Calculations on Sn4S5Se3 [Cm] with DFT-PBEsol yield a lattice parameter a of 12.84 Å, a cell parameter along the b axis of 7.423 Å and a unit-cell parameter c of 7.475 Å. With optB88-vdW, we obtain for Ga substituting for Si (site 2 of 2) in ScSi2NbO8 [I-4m2] (1 in 6) (remark: doubtful: the moment doesn't fit the electron count, so bands are partly filled on this k-mesh) a net spin magnetic moment per cell of 0.594 μB and a largest atomic spin magnetic moment of 0.043 μB. With PET-MAD-S 1.6 (machine-learned potential), we obtain for HgCd3Te4 [P-43m, #215] a bulk modulus B of 37 GPa. With PBEsol+D3(BJ), we obtain for a neutral Cu interstitial defect (Cu_i) in AlGaAs2 [C222, #21] (supercell size: 24 atoms, reference: pure elements) (remark: doubtful: it includes the strain energy of another functional's geometry) a defect formation energy of 1.49 eV. Calculations on N replacing O (N_O) (site 2 of 3) in Hf2SrBaO6 [Cmmm, #65] (dopant: N, 16.7%) with RPBE yield a net spin magnetic moment per cell of 1 μB and a largest atomic spin magnetic moment of 0.569 μB. Calculations on SnGeS2Se2 [P21/m, #11] with DFT-r2SCAN (remark: doubtful) yield a directionally averaged hole effective mass (harmonic mean) of 0.624 m0. Calculations on GaSbP6 [R3m, #160] (+2% biaxial strain in the (0001) plane, indexed on the ordered cell) with DFT-PBEsol yield a lattice parameter a of 7.413 Å and a unit-cell parameter c of 9.600 Å. Calculations on GeSb2Te4 (GST124) [R3m, #160] with r²SCAN+rVV10 yield an atomic volume of 31.3 Å3/atom. Calculations on the (11-20) surface of SrSi2 [R-3m] (7.8 Å film) with r²SCAN+D3(BJ) (remark: doubtful: it includes the strain energy of another functional's geometry) yield a surface energy γ of 1.13 J m-2. Calculations on C substituting for N in InN [F-43m] (1 in 16) with SevenNet-l3i5 (machine-learned potential) yield a substitutional energy of 2.21 eV. With PET-MAD-S 1.6 (machine-learned potential), we obtain for PbSnSi3Ge5 [P1, #1] a polycrystalline transverse sound velocity of 2.678 km s⁻¹ and a Debye temperature ΘD from the average sound velocity of 304.9 K. Calculations on Ga replacing Ge (Ga_Ge) (site 5 of 5) in Ge5Si7 [P1, #1] (1 out of 10) with DFT-PBE yield a substitutional energy of 0.52 eV. With PW91, we obtain for the (11-20) surface of PtTe [R-3m] (7.9 Å film) (remark: doubtful: it includes the strain energy of another functional's geometry) a surface energy γ of 0.79 J m-2. With DFT (LDA), we obtain for S substituting for Se in HfTeSe [P3m1] (1 in 9) a N(E) within ~0.4 eV of EF of 0.222 states/eV per atom. With DFT-PBE, we obtain for a neutral Sc vacancy in LiNbO3-type ScFeO3 [R3c] (40-atom cell, from the pure elements) a defect formation energy of 9.11 eV. With SevenNet-0 (machine-learned potential), we obtain for a 2H-CuGaO2(10-10) slab (13.1 Å thin film) a surface energy γ of 0.59 J m-2. Calculations on an orthorhombic tungsten phosphide(100) slab (5.7 Å thin film) with DFT-r2SCAN yield a N(E) within ~0.2 eV of EF of 0.483 states/eV per atom. Calculations on the (100) surface of SrRu2As2 [I4/mmm] (6.3 Å film) with DFT (LDA) yield a work function φ of 4.24 eV. With DFT-r2SCAN, we obtain for a neutral H interstitial defect (H_i) in In4O3Te3 [P1, #1] (30-atom simulation cell) a maximum change in position of a host atom of 0.513 Å. Calculations on GeSi3 [Pmn21, #31] with GLLB-SC yield a computed minimum vertical band gap of 1.043 eV. Calculations on Sn4Ge4SSe5Te2 [Pm] with optB88-vdW yield a directionally averaged hole effective mass (harmonic mean) of 0.831 m0. Calculations on Mo2NbS6 [Cm, #8] with GFN1-xTB (tight binding) yield a N(E) within ~0.4 eV of EF of 0.511 states/eV per atom, a G_VRH of 22.78 GPa, a Hill-averaged Young's modulus of 59.35 GPa, a maximum zone-centre phonon frequency ω_max of the modelled cell of 379.4 cm-1 and a polycrystalline Poisson's ratio ν (Hill average) of 0.303. With DFT-PBE, we obtain for a Ta2ZrC3(010) slab [Immm, #71] (4.6 Å thin film) a surface energy γ of 1.71 J m-2. Calculations on a neutral Nb vacancy in Nb2CO [R-3m] (28-atom cell) with DFT-PBEsol yield a N(E) within ~0.4 eV of EF of 0.316 states/eV per atom.